First-principles data

Co7PdMn4Ga4 (Fd-3m), far pair by DFT-PBEsol => shortest Pd···Pd pair distance d_min 4.938 Å
PdPt₁₁Te₆ (P1), close pair by DFT-r2SCAN => shortest Pd···Pd pair distance d_min 2.718 Å
PdSi7O16 (P1), middle pair by DFT-r2SCAN => shortest Pd···Pd pair distance d_min 4.420 Å
Ti₁₁PdIr₄ (C2), middle pair by DFT-r2SCAN => shortest Pd···Pd pair distance d_min 3.109 Å
Ni₇PdPt₈ (Fmmm), close pair by DFT-r2SCAN => shortest Pd···Pd pair distance d_min 2.759 Å